formula & symmetry & case & method & result \\
\hline
SrAg2GaSn & Imm2 & - & r2SCAN meta-GGA & formation enthalpy -0.35 eV/atom \\
Cs$_{2}$RbCoF$_{6}$ & Immm & - & r²SCAN+U shifted to the HSE06 gap & lowest photon energy with direct absorption coefficient α$_{dir}$ ≥ 10 μm⁻¹ 5.32 eV; optical absorption coefficient for vertical transitions at a wavelength of 589 nm 0.00 per μm; η$_{max}$ of an ideal 0.5 μm thick solar cell (direct transitions only) 0.0 % \\
TaCoB$_{2}$ & Pnma & - & r2SCAN meta-GGA & ε′(633 nm) 0.34; imaginary part of the dielectric constant at a wavelength of 633 nm 18 \\
Sr$_{2}$RhRuO$_{6}$ & R-3 & - & r2SCAN meta-GGA & net magnetization 0.30 μ_B/atom \\
C$_{2}$H$_{8}$Cl$_{6}$CuNZr & P2$_{1}$/c & - & r²SCAN+rVV10 & stiffness coefficient c$_{46}$ -1.2 GPa \\
LaAgAuSn & F-43m & 197Au Mössbauer spectrum & r2SCAN meta-GGA & quadrupole splitting ΔE$_{Q}$ of Au 0.00 mm/s \\
HfZrNiCu & Amm2 & - & r2SCAN meta-GGA & magnitude of C$_{Q}$(Zr) 11.6 MHz; maximum zirconium nuclear quadrupole resonance (NQR) frequency 3.38 MHz; principal component of the electric field gradient at the nickel site 3.69 ×10²¹ V/m²; asymmetry parameter η of the Ni EFG tensor 0.22; magnitude of C$_{Q}$(Ni) 14.4 MHz; maximum nickel nuclear quadrupole resonance (NQR) frequency 7.28 MHz \\
ErMn$_{2}$Ge$_{2}$ & I4/mmm & - & r2SCAN meta-GGA & bulk modulus K 87 GPa \\
ScHf$_{3}$Fe$_{4}$ & R-3m & - & r2SCAN meta-GGA & CIELAB lightness 76; CIELAB a* (+ red, − green) 6; b* 0.00; C* 6 \\
SrAgZn & P-6m2 & - & r2SCAN meta-GGA & calculated band gap E$_{g}$ 0.00 eV \\
CoCm$_{2}$(SO$_{4}$)$_{2}$(TeO$_{3}$)$_{2}$ & P-1 & - & r²SCAN+U & calculated band gap E$_{g}$ 3.60 eV \\
NaMnHfS$_{3}$ & P2$_{1}$/m & - & r2SCAN meta-GGA & formation enthalpy -1.43 eV/atom \\
La$_{4}$Co$_{2}$Rh & I-42d & - & r2SCAN meta-GGA & La 5d electron count per atom (filled states) 2.3; lanthanum 5d band centre (filled states only, Fermi level at zero) -1.79 eV; La 4f electron count per atom (filled states) 0.2; lanthanum 4f band centre (filled states only, Fermi level at zero) -1.27 eV; Co 3d electron count per atom (filled states) 8.0; cobalt 3d band centre (filled states only, Fermi level at zero) -1.10 eV \\
TlBaScF$_{6}$ & P312 & - & r²SCAN + SOC & spin-splitting energy ΔE (VB) 3 meV; magnitude of the conduction-band spin splitting 8 meV; linear spin-splitting coefficient of the conduction band 0.11 eV Å \\
K$_{2}$Cu(SeO$_{4}$)$_{2}$ & P-1 & - & r2SCAN meta-GGA & formation enthalpy -1.17 eV/atom \\
CdZnMnTe$_{3}$ & Imm2 & - & r²SCAN+rVV10 & Te 5s electron count per atom (filled states) 1.9; centre of gravity of the occupied Te 5s states with respect to the top of the valence band -10.83 eV; Te 5p electron count per atom (filled states) 5.0; centre of gravity of the occupied Te 5p states with respect to the top of the valence band -2.11 eV \\
SrCu$_{2}$In$_{2}$ & C2/m & - & r2SCAN meta-GGA & magnitude of C$_{Q}$(Cu) 26.6 MHz; maximum copper nuclear quadrupole resonance (NQR) frequency 13.4 MHz; principal component of the electric field gradient at the indium site -14.7 ×10²¹ V/m²; asymmetry parameter η of the In EFG tensor 0.43; magnitude of C$_{Q}$(In) 275 MHz; maximum indium nuclear quadrupole resonance (NQR) frequency 45.2 MHz \\
ScMn$_{2}$BC & Cmcm & - & r2SCAN meta-GGA & nearest-neighbour bond length d(Mn–C) 1.82 Å; nearest-neighbour bond length d(Mn–B) 2.14 Å; nearest-neighbour bond length d(Sc–C) 2.36 Å \\
Zr$_{4}$Pd$_{2}$In$_{5}$ & P2/m & - & r2SCAN meta-GGA & shear modulus 49.2 GPa; E 127 GPa; Poisson coefficient 0.29; ρ$_{calc}$ 8.24 g/cm^3; bulk modulus of elasticity 97.6 GPa; A^U 0.31 \\
LiSGaF (LiSrGaF$_{6}$) & - & - & r2SCAN meta-GGA & nearest-neighbour bond length d(Ga–F) 1.89 Å; nearest-neighbour bond length d(Li–F) 2.01 Å; nearest-neighbour bond length d(Sr–F) 2.43 Å \\
TlSr$_{2}$Al$_{2}$F$_{11}$ & I4/mmm & - & r²SCAN shifted to the HSE06 gap + SOC & n$_{∞}$ 1.51; electronic contribution to the dielectric constant 2.27; optical constant n at 589 nm 1.52; long-wavelength refractive-index anisotropy 0.002; birefringence value (Δn) at λ = 589 nm 0.003; Abbe value 62 \\
BaCuSi$_{2}$P$_{3}$ & P2$_{1}$/m & - & r2SCAN meta-GGA & bulk modulus K 42 GPa \\
Mg$_{3}$Pd$_{12}$Al & P4/mmm & - & r2SCAN meta-GGA & plasma energy ħω_p 4.64 eV; root-mean-square Fermi velocity 3.76 ×10⁵ m/s; ρλ 10.4 ×10⁻¹⁶ Ω m²; lowest plasma frequency ω$_{p}$ 4.33 eV; maximum plasma frequency 4.80 eV; ρ × λ (best axis) 10.0 ×10⁻¹⁶ Ω m² \\
Sr$_{2}$MgIr$_{3}$Sb$_{4}$ & P-4m2 & - & r2SCAN meta-GGA & Sr 4d contribution to N(E$_{F}$) in states per eV per Sr atom 0.32; Ir 5d contribution to N(E$_{F}$) in states per eV per Ir atom 0.64; Sb 5s contribution to N(E$_{F}$) in states per eV per Sb atom 0.042; Sb 5p contribution to N(E$_{F}$) in states per eV per Sb atom 0.36 \\
In2SiClF5 & I4mm & - & HSE06 hybrid DFT & calculated band gap E$_{g}$ 3.85 eV \\
PtAuZn$_{4}$ & C2/m & - & r2SCAN meta-GGA & small-sphere absorption in water over the 400–700 nm range 21 μm²/μm³; small-sphere absorption in water over the 700–1350 nm range 2.7 μm²/μm³ \\
Ga$_{2}$Al$_{2}$Sb$_{2}$O$_{9}$ & Pbam & - & r²SCAN shifted to the HSE06 gap & n$_{∞}$ 1.95; electronic contribution to the dielectric constant 3.80; optical constant n at 589 nm 1.99; long-wavelength refractive-index anisotropy 0.021; birefringence value (Δn) at λ = 589 nm 0.026; Abbe value 30 \\
Ba$_{3}$SiO$_{3}$(PO$_{4}$)(OH) & C2 & - & r2SCAN meta-GGA & principal component of the electric field gradient at the hydrogen site 2.99 ×10²¹ V/m²; asymmetry parameter η of the H EFG tensor 0.06; magnitude of C$_{Q}$(H) 0.207 MHz; maximum hydrogen nuclear quadrupole resonance (NQR) frequency 0.158 MHz; principal component of the electric field gradient at the silicon site 4.69 ×10²¹ V/m²; asymmetry parameter η of the Si EFG tensor 0.06 \\
Ca2Ti6O11N2 & Cm & - & r2SCAN meta-GGA & band gap pressure coefficient 7.8 meV/GPa; calculated V(dE_g/dV) -1.00 eV; calculated rate of change of the minimum vertical gap with the natural logarithm of volume -0.56 eV; bulk modulus of elasticity 129 GPa \\
MgPd$_{4}$Ag & C2/m & - & r2SCAN meta-GGA & ε$_{2}$^inter(3 eV) 11; ε$_{2}$^inter(5 eV) 4.5 \\
CaAg2InS4 & I-42m & - & r2SCAN meta-GGA & volume per atom 22.1 Å³/atom \\
Cs$_{3}$MoS$_{4}$ & Pnma & - & r²SCAN+rVV10 & nearest-neighbour bond length d(Mo–S) 2.23 Å; nearest-neighbour bond length d(Cs–S) 3.42 Å \\